Computed values

According to DFT-HSE06, the (100) surface of Ti2CoIn (space group C2/m) (6.2 Å film) (remark: doubtful: it includes the strain energy of another functional's geometry) has a surface energy of 1.7 J/m^2. At the DFT-PBEsol level, the (110) MgHN surface (space group Ama2) (slab thickness = 8.8 Å) shows a surface energy of 1.1 J/m^2. According to DFT-r2SCAN, the (010) surface of TiVO4 (space group Pmc21) (8.7 Å film) has a surface energy of 1.5 J/m^2. At the DFT-r2SCAN level, the (100) HfTi₂O surface (space group Cmmm) (slab thickness = 4.6 Å) shows a surface energy of 2.0 J/m^2. At the HISS level, the (110) FeIr₂Ni₈ surface (space group C2/m) (slab thickness = 10.3 Å) (remark: doubtful: it includes the strain energy of another functional's geometry) shows a surface energy of 1.6 J/m^2. At the DFT-HSE06 level, the (010) surface of CrNiP (space group Pnma) (7.0 Å film) (remark: not the ground state; doubtful: it includes the strain energy of another functional's geometry) shows a surface energy of 1.7 J/m^2. According to DFT-PBEsol, the (110) surface of BaSrPt (space group F-43m) (10.5 Å film) has a surface energy of 0.5 J/m^2. According to SCAN, the (001) ordered Zr₀.₅Ti₀.₅O₂ surface (space group P2₁) (slab thickness = 10.2 Å) (remark: doubtful: it includes the strain energy of another functional's geometry) has a surface energy of 2.7 J/m^2.